Simulation summary

At the r2SCAN+rVV10 level, monoclinic ordered ThSb₀.₅As₀.₂₅P₀.₂₅ [P2/m, #10] shows a CIE L* of 63, a redness (a*) of -5, a CIE b* of -6 and a CIELAB chroma C* of 7.
According to r²SCAN, cubic Mg₃Co₂Ga [Fd-3m, #227] has a number of electrons in occupied 3d states per Co atom of 8.0, a Co 3d-band center vs. E_F (occupied states) of -1.94 eV, a number of electrons in occupied 4s states per Ga atom of 1.4, a Ga 4s-band center vs. E_F (occupied states) of -7.12 eV, a number of electrons in occupied 4p states per Ga atom of 3.1 and a Ga 4p-band center vs. E_F (occupied states) of -3.47 eV.
According to r²SCAN, Mg2Ag2Au3 [C2/m] has an average Bader charge of Mg of 1.60 e, an average Bader charge of Ag of -0.30 e and an average Bader charge of Au of -0.87 e.
At the r2SCAN+U+rVV10 level, trigonal YInVCl₆ [P-31c, #163] shows a m_e* (DOS) of 4.5 m0, an effective density of states for electrons at T = 300 K of 2.4e+20 cm⁻³, a gap to the next-higher conduction band in the same spin channel of 0.03 eV, an effective mass (holes) of 15 m0, a DOS effective mass m*_DOS (holes) of 12 m0 and a VB effective density of states at 300 K of 1.1e+21 cm⁻³.
According to r²SCAN, monoclinic zinc molybdenum oxide [P2₁/c, #14] has a V_zz(Zn) of -1.52 ×10²¹ V/m², a zinc electric field gradient (EFG) asymmetry parameter of 0.84, a magnitude of C_Q(Zn) of 4.48 MHz, a max. NQR freq. (Zn) of 1.22 MHz, a V_zz(Mo) of 6.01 ×10²¹ V/m² and a molybdenum electric field gradient (EFG) asymmetry parameter of 0.92.
According to r²SCAN, rhombohedral Ti₁₂Nb₆Ir [R-3, #148] has a Ti–Nb nearest-neighbor distance of 2.73 Å, a d_NN(Ti–Ti) of 2.74 Å and a Nb–Ir nearest-neighbor distance of 2.75 Å.
According to r²SCAN, tetragonal Ni₅SnAs [P4/mmm, #123] has a real part of the dielectric function at 633 nm of -6.6 and an Im(ε) at 633 nm of 18.
At the r²SCAN level, monoclinic Li₂BaNb₂O₇ [C2/m, #12] shows a hole effective mass along [010] of 2.1 m0, a m_h* along a of 2.2 m0 and a m_h* (⊥ ab plane) of 13 m0.